Calculated properties

PBEsol run on ZrNbCN (Pmma, no. 51) finished: reflectance at 589 nm = 38.04 %, refractive index at 589 nm = 2.409, extinction coefficient at 589 nm = 1.983, refractive index at 193 nm = 2.221, extinction coefficient at 193 nm = 2.335
MS0 run on Hf2Ir2Co2ZnIn (P-4m2, no. 115) finished: reflectance at 589 nm = 42.35 %, refractive index at 589 nm = 4.197, extinction coefficient at 589 nm = 1.454, refractive index at 193 nm = 1.778, extinction coefficient at 193 nm = 2.202
MGGAC run on HgPbSe (P4/nmm) (remark: doubtful) finished: reflectance at 589 nm = 43.97 %, refractive index at 589 nm = 3.925, extinction coefficient at 589 nm = 1.941
MS2 run on graphite (C) (P63/mmc), +1.5% uniaxial strain along [1-100] finished: reflectance at 589 nm = 27.38 %, refractive index at 589 nm = 2.505, extinction coefficient at 589 nm = 1.230, refractive index at 193 nm = 0.805, extinction coefficient at 193 nm = 0.564 [lab value: unstrained C (graphite, P63/mmc): refractive index = 2.5 (at 589 nm)]
HSE06+BSE run on YbI2 (Pnnm) finished: reflectance at 589 nm = 14.23 %, refractive index at 589 nm = 2.212
PBEsol run on La2CoNiCu2Si4 (P4mm) finished: reflectance at 589 nm = 47.70 %, refractive index at 589 nm = 2.512, extinction coefficient at 589 nm = 2.623, refractive index at 193 nm = 1.820, extinction coefficient at 193 nm = 2.265
r²SCAN run on Ti3Nb3Pb2 (R32, no. 155), at the lattice parameters of Ti3Nb3Pt2 finished: reflectance at 589 nm = 58.03 %, refractive index at 589 nm = 3.357, extinction coefficient at 589 nm = 3.607, refractive index at 193 nm = 1.845, extinction coefficient at 193 nm = 2.334
PBEsol run on Ta4FeP (P4/mcc, no. 124), (001) biaxial strain, ε = +1.2% finished: reflectance at 589 nm = 56.63 %, refractive index at 589 nm = 4.487, extinction coefficient at 589 nm = 3.357, refractive index at 193 nm = 1.967, extinction coefficient at 193 nm = 2.676